{"formula": "Fe2 H6 N2 O3", "sg": "P-1", "xc": "r2SCAN+rVV10", "maximum magnetic moment on an individual atom [μB]": 3.41, "saturation magnetization [T]": 0.00, "ferromagnetic stabilization energy relative to the lowest competing magnetic order [meV per magnetic atom]": -446}
{"formula": "Ca1 Mn2 Si2", "sg": "I4/mmm", "xc": "PBE", "formation energy per atom [eV per atom]": -0.40}
{"formula": "Cs4 I12 Sn3", "sg": "R-3m", "xc": "r2SCAN+rVV10", "calculated electronic band gap [eV]": 0.00}
{"formula": "FeSb2Se4", "sg": "C2/m", "xc": "r2SCAN+rVV10", "atomic volume [Å³ per atom]": 25.4}
{"formula": "PtSi2As2", "sg": "Cc", "xc": "r2SCAN+rVV10", "mass per unit volume [g/cm3]": 7.27, "cohesive energy [eV per atom]": 4.72, "total DOS at the Fermi energy [per eV per atom]": 0.024}
{"formula": "Hg1 Li2 Sc2 Te5", "sg": "R3m", "xc": "r2SCAN", "electronic contribution to the dielectric constant": 9.83}
{"formula": "Ba2HgAs2", "sg": "I4/mmm", "xc": "r2SCAN+rVV10", "formation energy per atom [eV per atom]": -1.02}
{"formula": "O3 Ti1 V1", "sg": "R-3", "xc": "r2SCAN+rVV10", "magnetic moment per atom [μB/atom]": 0.00}
{"formula": "Ca1 K2 O4 Sn1", "sg": "P2/m", "case": "gap: HSE06, wavelength: 589, thickness: 500", "xc": "an independent-particle absorption spectrum (r2SCAN, shifted to HSE06's gap)", "Abbe number": 33.3}
{"formula": "ZrVW", "sg": "Cmcm", "xc": "PBE", "shear modulus of elasticity [GPa]": 41, "Young's modulus [GPa]": 115}
{"formula": "Cu2 O3 Ti1", "sg": "C2/m", "xc": "HSE06", "calculated minimum direct band gap [eV]": 2.92, "mass per unit volume [g/cm3]": 4.69}
{"formula": "C2 Eu1 O6 Sr1", "sg": "R-3", "xc": "r2SCAN+U, with Eu²⁺ and U = 5 eV", "band gap calculated using r²SCAN+U with explicit 4f electrons [eV]": 3.13}
{"formula": "Mn1 Sn1", "sg": "P4/mmm", "xc": "r2SCAN", "magnetic moment per atom [μB/atom]": 0.00}
{"formula": "K3Ac2Te4I", "sg": "R-3m", "xc": "r2SCAN+rVV10", "mass per unit volume [g/cm3]": 4.02, "formation energy with respect to competing phases [meV atom⁻¹]": 95, "cohesive energy [eV per atom]": 3.84}
{"formula": "La1 Rh3 Si2", "sg": "P6/mmm", "xc": "r2SCAN", "formation energy per atom [eV per atom]": -1.07}
{"formula": "ZrTiC2", "sg": "P63/mmc", "xc": "r2SCAN", "magnetic moment per atom [μB/atom]": 0.00}
{"formula": "TaNbS2Cl6", "sg": "Cc", "xc": "r2SCAN+rVV10", "atomic volume [Å³ per atom]": 24.5}
{"formula": "CaGdAlTiO6", "sg": "Pc", "xc": "r2SCAN+U", "remark": "the magnetic order is undecided", "maximum magnetic moment on an individual atom [μB]": 6.86, "saturation magnetization [T]": 0.76, "ferromagnetic stabilization energy relative to the lowest competing magnetic order [meV per magnetic atom]": 0.0}
{"formula": "Br6 Cs2 Pb1 Pd1", "sg": "Fm-3m", "xc": "r2SCAN+rVV10", "maximum magnetic moment on an individual atom [μB]": 0.94, "saturation magnetization [T]": 0.00}
{"formula": "Ag1 Cs1 F2", "sg": "I4/mcm", "xc": "r2SCAN", "atomic volume [Å³ per atom]": 21.8}
{"formula": "Cl3 Cs1 I1 Li3", "sg": "P-62c", "xc": "PBE", "magnetic moment per atom [μB/atom]": 0.00}
{"formula": "B2 Cu2 S3", "sg": "R-3c", "xc": "PBE", "atomic volume [Å³ per atom]": 13.0}
{"formula": "P5 Ta1 Ti4", "sg": "R-3m", "xc": "r2SCAN", "magnetic moment per atom [μB/atom]": 0.00}
{"formula": "In1 Lu3 O6", "sg": "Cmc21", "xc": "r2SCAN", "formation energy per atom [eV per atom]": -3.28}